Compound & Space group & Case & Functional & Result \\
\hline
RbNiP3O9 & R3, No. 146 & - & MACE-MPA-0 (machine-learned potential) & shear modulus (VRH average) 29.58 GPa; Hill Young's modulus EH 70.43 GPa; elastic modulus C11 78.63 GPa; elastic modulus C12 33.13 GPa; elastic modulus C13 10.91 GPa; elastic modulus C33 76.86 GPa \\
Ti2TaC2Si & P6_3mc, No. 186 & - & PET-MAD-S 1.6 (machine-learned potential) & elastic modulus C44 146.2 GPa \\
MgPbO2 & P4mm, No. 99 & - & r2SCAN & effective mass of electrons 0.64 m_e \\
SnSiO4 & Cmmm, No. 65 & uniaxial strain ∥ [100]: -0.8% & PBEsol & volume per atom 9.9 Å³ per atom \\